Simulation summary

Crystal  Space group  Case  Functional  Remark  Result
(121)-oriented orthorhombic CeVO$_3$ surface  -  -  r2SCAN meta-GGA  on (121), next to Ce and V  final-state energy for H$_2$ dissociation onto adjacent sites (r2SCAN) 0.46 eV
(121)-oriented Zr$_3$Co$_4$Ge$_4$ surface  Immm, No. 71  -  r2SCAN meta-GGA  on (121), next to Co and Zr  final-state energy for H$_2$ dissociation onto adjacent sites (r2SCAN) -0.61 eV
(201)-oriented Ce$_7$Ti$_4$O$_6$Se$_{12}$ surface  Cm, No. 8  -  r2SCAN meta-GGA  on the first side of (201), next to Se  final-state energy for H$_2$ dissociation onto adjacent sites (r2SCAN) -0.47 eV
(10$\bar{1}$0)-oriented Sc$_2$Cu$_3$Si surface  P6$_3$/mmc, No. 194  -  r2SCAN meta-GGA  on (10−10), next to Cu and Sc  final-state energy for H$_2$ dissociation onto adjacent sites (r2SCAN) -2.15 eV
(10$\bar{1}$1)-oriented Pt$_2$AuIn$_4$ surface  R$\bar{3}$m, No. 166  -  r2SCAN meta-GGA  on (10−11), next to Au and Pt  final-state energy for H$_2$ dissociation onto adjacent sites (r2SCAN) 0.27 eV
(130)-oriented Hf$_3$ZnN surface  Cmcm, No. 63  -  r2SCAN meta-GGA  on (130), next to Hf and Zn  final-state energy for H$_2$ dissociation onto adjacent sites (r2SCAN) -1.86 eV
(20$\bar{2}$1)-oriented ordered Hf$_{0.25}$Zr$_{0.75}$ surface  P6$_3$/mmc, No. 194  -  r2SCAN meta-GGA  on (20−21), next to Hf and Zr  final-state energy for H$_2$ dissociation onto adjacent sites (r2SCAN) -2.02 eV
(210)-oriented CaCu$_9$Si$_2$ surface  I4$_1$/amd, No. 141  -  r2SCAN meta-GGA  on (210), next to Ca and Cu  final-state energy for H$_2$ dissociation onto adjacent sites (r2SCAN) -0.87 eV
(11$\bar{2}$1)-oriented TaMnGe surface  P$\bar{6}$2m, No. 189  -  r2SCAN meta-GGA  on the MnGe side of (11−21), nearest to Mn  final-state energy for H$_2$ dissociation onto adjacent sites (r2SCAN) -1.64 eV
(0001)-oriented ZnSc$_4$N$_3$ surface  P6$_3$/mmc, No. 194  -  r2SCAN meta-GGA  on the Sc side of (0001), next to Sc  final-state energy for H$_2$ dissociation onto adjacent sites (r2SCAN) -2.92 eV; transition-state energy E$_{TS}$ for dissociative adsorption of H$_2$ (r²SCAN) 0.00 eV
(001)-oriented Mn$_7$ZnN$_2$ surface  P4/mmm, No. 123  -  r2SCAN meta-GGA  on the MnZn side of (001), next to Mn and Zn  final-state energy for H$_2$ dissociation onto adjacent sites (r2SCAN) 0.01 eV
(101)-oriented ordered AgAlTe$_{0.5}$S$_{1.5}$ surface  C2, No. 5  -  r2SCAN meta-GGA  on (101), next to Al and S  final-state energy for H$_2$ dissociation onto adjacent sites (r2SCAN) -0.38 eV
Ag2HgSnSe3S  Cm  (010) surface  r2SCAN meta-GGA  on (010), next to Ag, Hg and Se  final-state energy for H$_2$ dissociation onto adjacent sites (r2SCAN) 0.34 eV
(010)-oriented Ti$_2$ZnN surface  Cmcm, No. 63  -  r2SCAN meta-GGA  on (010), next to Ti and Zn  final-state energy for H$_2$ dissociation onto adjacent sites (r2SCAN) -1.06 eV
(001)-oriented scheelite SmVO$_4$ surface  -  -  r2SCAN meta-GGA  on (001), next to O, Sm and V  final-state energy for H$_2$ dissociation onto adjacent sites (r2SCAN) 0.76 eV
(101)-oriented Y$_{11}$Ge$_{10}$ surface  I4/mmm, No. 139  -  r2SCAN meta-GGA  on the YGe side of (101), next to Ge and Y  final-state energy for H$_2$ dissociation onto adjacent sites (r2SCAN) -1.10 eV
(110)-oriented Co$_2$FeSi surface  Fm$\bar{3}$m, No. 225  -  r2SCAN meta-GGA  on (110), next to Co and Fe  final-state energy for H$_2$ dissociation onto adjacent sites (r2SCAN) -1.50 eV
(10$\bar{1}$0)-oriented CaNd$_5$In$_3$ surface  P$\bar{6}$2m, No. 189  -  r2SCAN meta-GGA  on the CaNdIn side of (10−10), next to Ca, In and Nd  final-state energy for H$_2$ dissociation onto adjacent sites (r2SCAN) -1.26 eV
(100)-oriented Mn$_6$FeSnN$_2$ surface  Fm$\bar{3}$m, No. 225  -  r2SCAN meta-GGA  on the Mn2FeSn side of (100), next to Fe and Mn  final-state energy for H$_2$ dissociation onto adjacent sites (r2SCAN) -0.81 eV
(11$\bar{2}$0)-oriented RhCu$_6$ surface  R$\bar{3}$m, No. 166  -  r2SCAN meta-GGA  on (11−20), next to Cu and Rh  final-state energy for H$_2$ dissociation onto adjacent sites (r2SCAN) -1.18 eV
wolframite-type manganese(II) tungstate  -  (0 1 0) slab  r2SCAN meta-GGA  on (010), next to O and W  final-state energy for H$_2$ dissociation onto adjacent sites (r2SCAN) 1.32 eV
(103)-oriented BaMg$_2$GaSi surface  I4mm, No. 107  -  r2SCAN meta-GGA  on the MgSi side of (103), next to Ba, Ga and Si  final-state energy for H$_2$ dissociation onto adjacent sites (r2SCAN) -0.66 eV
(001)-oriented Nd$_2$AlGe$_6$ surface  C2/m, No. 12  -  r2SCAN meta-GGA  on (001), next to Ge  final-state energy for H$_2$ dissociation onto adjacent sites (r2SCAN) -0.31 eV
(100)-oriented La$_3$PBr$_3$ surface  I4$_1$32, No. 214  -  r2SCAN meta-GGA  on (100), next to La  final-state energy for H$_2$ dissociation onto adjacent sites (r2SCAN) -0.61 eV